LDA+U predicts that a neutral O vacancy (site 2 of 5) in MgCrO4 [C2/m] (24-atom cell) has a cell spin magnetic moment of 1.998 μB and a largest single-site spin moment (m_max) of 2.046 μB.
PBEsol gives aluminum replacing germanium (site 1 of 2) in LaGe2TaO8 [I-4] (1 out of 4) a cell spin magnetic moment of 0.915 μB and a largest single-site spin moment (m_max) of 0.125 μB.
r2SCAN+D4 gives a neutral As vacancy (site 3 of 3) in Al7P2As5 [Imm2] (28-atom cell) a cell spin magnetic moment of 1 μB and a largest single-site spin moment (m_max) of 0.101 μB.
HSE06 gives sulfur replacing nitrogen (4-fold site) in U2N3 (uranium sesquinitride) [P-3m1] (1 out of 18) a cell spin magnetic moment of 19 μB and a largest single-site spin moment (m_max) of 1.490 μB.
N12 gives a neutral oxygen interstitial in 2H-vanadium diselenide [P63/mmc] (24-atom simulation cell) (remark: doubtful: the moment doesn't fit the electron count, so bands are partly filled on this k-mesh) a cell spin magnetic moment of 4.812 μB and a largest single-site spin moment (m_max) of 0.796 μB.
r2SCAN+D3(BJ)-ATM gives a neutral gallium antisite on the selenium site (site 3 of 3) in ordered GaSe0.75S0.25 [P-6m2] (48-atom simulation cell) (remark: doubtful: the moment doesn't fit the electron count, so bands are partly filled on this k-mesh) a cell spin magnetic moment of 0.750 μB and a largest single-site spin moment (m_max) of 0.110 μB.
PBEsol+SOC predicts that Y substituting for Sr in SrO2 [Cmcm] (1 in 12) has a cell spin magnetic moment of 1 μB, a largest single-site spin moment (m_max) of 0.408 μB and a maximum magnitude of the site-projected orbital moment of 0.000 μB.
PBEsol gives a neutral missing nitrogen atom in AgNO3 (silver nitrate) [R-3c] (30-atom simulation cell) a cell spin magnetic moment of 1 μB and a largest single-site spin moment (m_max) of 0.228 μB.